- Br loss from SiH₃Br* to give SiH₃* and Br* on the Si-terminated (111) facet of C54-type TiSi₂ already carrying 17.6 Si adatoms per nm², simulation cell of 1.36 nm² in the surface plane: rev-vdW-DF2 (remark: the layer has a lower arrangement that the search missed; the surface itself rearranges; counts from the reactant's rearranged layer; the search may have missed a lower arrangement of the layer) breaking Si-Br bond distance at the TS 2.46 angstrom, magnitude of the imaginary frequency at the transition state in the rigid-slab approximation 96 cm⁻¹, net Bader charge of the adsorbate at the transition state -0.08 e, ZPE(TS) − ZPE(reactant state) -0.02 eV